Simulation summary

* Sr2Cu3O5 (Cmmm), As substituting for Cu (site 1 of 2), 1 in 12: r²SCAN lattice constant a 3.929 Å, lattice constant b 19.45 Å, lattice constant c 3.520 Å, mean distance from the doped site to its 4 nearest neighbours 1.894 Å, change in volume per atom 2.286 %
* iron trifluoride (I4_1/amd), Mn_Fe defect, 1 in 8: r²SCAN lattice constant a 7.294 Å, lattice constant c 10.36 Å, mean distance from the doped site to its 6 nearest neighbours 1.918 Å, change in volume per atom -0.240 %
* Zr3Ru2Si4 (C2/m): r²SCAN lattice constant a 10.17 Å, lattice constant b 4.016 Å, lattice constant c 7.714 Å
* Sb4AsTe7 (P-3m1), Cl_Te defect (site 4 of 4), 14.3% Cl: r²SCAN+D3(BJ) lattice constant a 4.378 Å, lattice constant c 22.70 Å, mean distance from the doped site to its 6 nearest neighbours 3.129 Å, change in volume per atom 0.124 %
* CaLaZn (I4mm): r²SCAN lattice constant a 3.662 Å, lattice constant c 13.70 Å, density 4.415 g/cm³, mean distance to the nearest neighbour 3.168 Å, shortest distance between two atoms 3.162 Å
* WMo4Rh5 (P4/mmm): r²SCAN lattice constant a 2.730 Å, lattice constant c 19.49 Å
* Pb7S4Se3 (Cm): r²SCAN lattice constant a 7.420 Å, lattice constant b 4.285 Å, lattice constant c 24.61 Å
* V6Ga2C, (101)-cut slab, about 9 Å thick (on the ordered crystal's own axes): PBEsol lattice constant a 5.722 Å, lattice constant b 8.939 Å, mean distance to the nearest neighbour 2.133 Å, height between the outermost atoms 7.404 Å